Computed values

| formula | space group | system | method | max. long-lived d moment (PM state) [Bohr magnetons] | highest instantaneous on-site magnetic moment of the d electrons [Bohr magnetons] | quasiparticle mass renormalization |
|---|---|---|---|---|---|---|
| BFe2Ni | I-4 | +0.5% strain applied along the [001] axis | PBEsol+DMFT | 1.639 | 2.293 | 2.982 |